C4H4I2HgN2 in C2/c, constrained to the C4H4Br2HgN2 lattice / HSE06+D3(BJ) / electron band mass 1.17 mₑ
RbCaCl3 in P4/mbm, on the lattice of RbSrCl3 / vdW-DF-cx / electron band mass 0.44 mₑ
Mg6SnO8 in Fm-3m, (001)-plane biaxial strain: +0.75% / LAK / electron band mass 0.36 mₑ
ZrPtS4 in P2/m, +0.5% uniaxial strain along [001] / rVV10 / electron band mass 0.43 mₑ
Cs2PdHg2Cl8 in C2/m / SCAN+rVV10 / electron band mass 2.12 mₑ
PbAg2GeO4 in I222 / r2SCAN / electron band mass 0.72 mₑ
MgSn3O4 in I4mm, +3.6% shear strain between [110] and [001] / r²SCAN+D3(BJ) / electron band mass 0.47 mₑ
chalcopyrite CdSiAs2 in I-42d, (100)-plane biaxial strain: -0.75% / r2SCAN / electron band mass 0.08 mₑ
CaLaAgSe3 in P21/m / r2SCAN / electron band mass 0.51 mₑ
Sn3O4 in P21/c, -0.75% uniaxial strain along [001] / AK13 / electron band mass 0.62 mₑ
CoAlCl6 in C2/m / rev-vdW-DF2 (remark: doubtful) / electron band mass 5.91 mₑ
BaSbO3 in C2/m / r2SCAN (remark: doubtful) / electron band mass 0.27 mₑ